Computed values

Sr3CoO6 (C2/m), on the lattice of Ba3CoO6 / DFT-PBEsol (remark: doubtful: two programs disagree under PBEsol) / DOS near EF (about ±0.2 eV) 0.614 states/eV per atom
CdMgPt₂Al (I4̄m2) / DFT-r2SCAN / cell volume per atom 18.0 Å³/atom
TiMoN₂ (I4₁/amd), at the lattice parameters of TiNbN₂ / PBEsol+DMFT / maximum PM-phase persistent d-shell moment 0.286 μ_B / largest unscreened (instantaneous) d-shell local moment 1.707 μ_B / m*/m_band 1.254
NbVN₂ (P3m1) / DFT-PBEsol / E_form -0.91 eV per atom
LaNiRuSn₂ (I4̄m2) / DFT-HSE06 / E_form -0.48 eV per atom
Ca2PbI6 (C2/m) / rVV10 / lowest ω_opt(Γ) (< 0 if imaginary) 22.42 cm-1
MgRhZn (Amm2), (100) biaxial strain, ε = +1% / DFT-HSE06 / theoretical band gap 0.00 eV
Ni₂Co₃Pd (P6̄m2), (112̄0) plane strained biaxially by -1.5%, remaining dimensions unchanged / EAM (force field) (remark: without LO-TO splitting) / maximum zone-center phonon frequency (no LO-TO splitting) 327 cm-1
PdFeOTe (P4/nmm), pressurized to 4.5 GPa / DFT-PBEsol / relative volume change -3.730 %
Sc₂AlN₃ (Cmcm) / DFT (LDA) / theoretical band gap 0.30 eV
ScPtCu (Cmcm) / DFT-PBEsol / longitudinal wave velocity of the polycrystalline aggregate 4.492 km/s / transverse wave speed cT in a polycrystalline solid 2.140 km/s / Debye temperature from elastic constants 284.1 K
SrIrZn2 (R3m) / HSE12s / C13 22.39 GPa / C33 87.90 GPa / C44 13.01 GPa / Hill-averaged Poisson ratio 0.334 / longitudinal wave velocity of the polycrystalline aggregate 3.536 km/s / transverse wave speed cT in a polycrystalline solid 1.764 km/s
Zn₂Sb (P6₃/mmc), at the lattice parameters of Au₂Sb / HSE12s / theoretical band gap 0.00 eV
Sc₂RuP (Amm2) / DFT-PBEsol / Hill-averaged Poisson ratio 0.332 / longitudinal wave velocity of the polycrystalline aggregate 5.819 km/s / transverse wave speed cT in a polycrystalline solid 2.917 km/s / Debye temperature from elastic constants 378.4 K
NbSnS₂Se₂ (P3̄m1), (0001) plane strained biaxially by +2.4%, remaining dimensions unchanged / SG4 / theoretical band gap 0.00 eV
VTiCN (P4/nmm) / MACE-MPA-0 (machine-learned potential) / B0 209 GPa